Task: estimate the HSE result for carbon-site nitrogen adjacent to silicon-site beryllium (N$_\text{C}$–Be$_\text{Si}$) in 4H-SiC [P6$_3$mc, hexagonal] (4H polytype, charge 0, spin 1/2, on the hexagonal site of C and the hexagonal site of Si, about Cs symmetry, nucleus: Si with 4 C at 1.86 to 1.89 Å, 1.86 Å from the atom with the most spin) (remark: the isotropic part lacks core polarization).
Answer: Fermi-contact hyperfine coupling a for silicon-29 24.2 MHz and axial component b of the ²⁹Si hyperfine tensor (A∥ = a + 2b) 0.38 MHz

Task: estimate the r2SCAN on HSE06 geometries result for the silicon self-interstitial adjacent to substitutional bismuth (Si$_\text{i}$–Bi$_\text{Si}$) in diamond cubic Si [Fd-3m, cubic] (charge 0, spin 1/2, about Cs symmetry, nucleus: Si with 4 Si at 2.35 to 2.43 Å, 3.24 Å from the atom with the most spin, mean of 2 alike) (remark: the isotropic part lacks core polarization).
Answer: Fermi-contact hyperfine coupling a for silicon-29 -83.3 MHz and axial component b of the ²⁹Si hyperfine tensor (A∥ = a + 2b) -1.61 MHz